PdCuBe2 (P4/mmm, No. 123) by isotropic Eliashberg theory in PBEsol => superconducting transition temperature from isotropic Eliashberg theory 0.1 K
YFe2Al10 (Cmcm, No. 63) by r²SCAN => largest atomic magnetic moment 0.85 μB, μ_0M_s 0.00 T, magnitude of the spin polarization at the Fermi level 0.0 %, E(lowest non-FM order) − E(FM) -6 meV per magnetic atom
OsHg3 (Pm-3m, No. 221) by r²SCAN => density 17.70 g/cm^3, E_hull (compound itself excluded from the hull) 767 meV/atom, atomization energy per atom 1.61 eV per atom, electronic DOS g(EF) 0.29 per eV per atom
PbI2 (I41/amd, No. 141) by r2SCAN+rVV10 => density 5.88 g/cm^3, E_hull (compound itself excluded from the hull) 57 meV/atom, atomization energy per atom 2.68 eV per atom; vs lab value: PbI2 (P-3m1): cohesive energy = 140.5 kcal/mol, or 2.031 eV per atom (298 K); PbI2 (hexagonal, P-3m1): density = 6160 kg/m³, or 6.16 g/cm³ (298 K)
EuTiN2 (R-3m, No. 166) by r²SCAN => calculated energy band gap 0.00 eV
Ti2NbIn (P4/mmm) by PBEsol with the coupling to phonons => γ 14.01 mJ/(mol K²)
Pb3WO6 (R3, No. 146) by r²SCAN => E_form -1.69 eV per atom
HfRuSi (P-62m) by r²SCAN => density 10.98 g/cm^3, E_hull (compound itself excluded from the hull) 12 meV/atom, atomization energy per atom 6.76 eV per atom, electronic DOS g(EF) 0.38 per eV per atom
ErNb4C5 (C2/m) by r²SCAN => shear modulus 189 GPa, Young's modulus E 459 GPa
BiO(NO3) (Cm, No. 8) by r2SCAN+rVV10 => mean atomic volume 12.8 Å³ per atom
Na2Pb2O3 (I213) by r²SCAN => mean effective mass m* of the heavier charge carrier 0.39 m_e
Pt4Al5Si3 (P-42m, No. 111) by GGA-PBEsol => mean atomic volume 16.4 Å³ per atom
KGe5As5P2 (C2/m, No. 12) by r2SCAN+rVV10 => E_form -0.16 eV per atom
MoNiP2 (P63/mmc, No. 194) by r²SCAN => density 6.56 g/cm^3, atomization energy per atom 4.46 eV per atom, electronic DOS g(EF) 0.557 per eV per atom
NaCaP (Pnma) by r2SCAN+rVV10 => mean atomic volume 24.3 Å³ per atom
VO(AsO4) (P4/n, No. 85) by r2SCAN+rVV10 => highest hole effective mass in any crystal direction 4.75 m_e, VB1–VB2 splitting at the VBM 0.69 eV, smallest splitting between the lowest and next conduction bands near the conduction band minimum 0.00 eV, smallest energy separation to the next band among states near the valence band maximum 0.00 eV, average in-plane me* 7.89 m_e